Computed values

Task: estimate the HSE06 result for LaYTl2S4 in No. 10.
Answer: calculated min. direct gap 2.602 eV

Task: estimate the HISS+SOC result for B2PSb in R3m.
Answer: calculated min. direct gap 2.101 eV

Q: What does HSE06 give for chalcopyrite ZnSnAs2 in No. 122 ((001) biaxial strain, ε∥ = +1%, ε⊥ = 0)?
A: The calculated min. direct gap is 0.529 eV, the E_strained − E_unstrained is 2.120 meV per atom and the half-trace of the in-plane stress tensor (compression negative) is 1.305 GPa.
Measurements on unstrained ZnSnAs2 (I-42d) find a band gap of 0.7 eV.

Task: estimate the TASK result for BaSrSbCl in No. 160.
Answer: calculated min. direct gap 2.355 eV

Task: estimate the GW (G0W0@r2SCAN) result for SeOF2 in No. 29.
Answer: calculated min. direct gap 7.021 eV

Task: estimate the WC result for Pb5SnTe6 in No. 12.
Answer: calculated min. direct gap 0.462 eV

Task: estimate the LDA result for ZnSiN2 in No. 166 (ε_[11-20] = +0.5%, uniaxial).
Answer: calculated min. direct gap 2.686 eV

Task: estimate the PBE0+SOC result for ZrSe2S6 in No. 12.
Answer: calculated min. direct gap 1.853 eV

Q: What does HSE06+D3(BJ) give for Lu3H3I2ClBr3 in Cm?
A: The calculated min. direct gap is 4.447 eV and the hole effective mass (harmonic mean over directions) is 1.171 m₀.

Task: estimate the HSE06 result for KAlSiO4 in No. 82.
Answer: calculated min. direct gap 6.403 eV

Q: What does HSE06 give for Li2YScSeS3 in No. 6?
A: The calculated min. direct gap is 2.562 eV.

Q: What does v2-sregTM give for Rb2PtH4 in No. 139?
A: The calculated min. direct gap is 2.652 eV.